We ran MACE-MPA-0 (machine-learned potential) on Ag₂GaO₄Sb (space group No. 164) and found that its formation energy is -1.01 eV/atom.
When Cl₄Se₃TeZr₂ (space group No. 8) is calculated with r²SCAN+D3(BJ), the formation energy is -1.53 eV/atom.
When Au₃Bi₂CsRb₂ (space group No. 166) is calculated with PBEsol+D3 (remark: doubtful: it includes the strain energy of another functional's geometry), the formation energy is -0.27 eV/atom.
We ran DFT-HSE06 on Ca₂LaZn₃ (space group No. 123) (remark: doubtful: it includes the strain energy of another functional's geometry) and found that its formation energy is -0.23 eV/atom.
We ran DFT-r2SCAN on Pt4Cu (space group I4/m) and found that its formation energy is -0.09 eV/atom.
We ran SevenNet-l3i5 (machine-learned potential) on B2NP (space group R3m) and found that its formation energy is -0.38 eV/atom.
We ran DFT-r2SCAN on As₂Ba (space group No. 11) and found that its formation energy is -0.95 eV/atom.
We ran DFT-PBEsol on AlBiIn₂P₂ (space group No. 164) and found that its formation energy is -0.11 eV/atom.
We ran PET-MAD-S 1.6 (machine-learned potential) on Ca2Y2AgAuTe6 (space group Amm2) and found that its formation energy is -1.35 eV/atom.
We ran DFT-r2SCAN on B₃GaInP₅ (space group No. 8) and found that its formation energy is -0.20 eV/atom.
We ran BEEF-vdW on Hf₂PdTe₆ (space group No. 148) and found that its formation energy is -0.56 eV/atom.
When Pb₅Se₆Sr (space group No. 12) is calculated with DFT-HSE06, the formation energy is -0.88 eV/atom.